Calculated properties

r²SCAN gives Mn5Si3-type Zr$_5$Si$_3$ an electron–phonon coupling constant times mean square phonon energy (r2SCAN, including any spin–orbit correction) of 137 meV² and an α²F-weighted log-average phonon energy from r2SCAN, including any correction for SOC of 20.1 meV. Eliashberg theory (on r2SCAN's linear response, with PBEsol's spin-orbit correction) predicts that rhombohedral Hf$_3$Sc$_5$N$_8$ in R$\bar{3}$m has an electron–phonon coupling constant times mean square phonon energy (r2SCAN, including any spin–orbit correction) of 872 meV² and an α²F-weighted log-average phonon energy from r2SCAN, including any correction for SOC of 42.0 meV.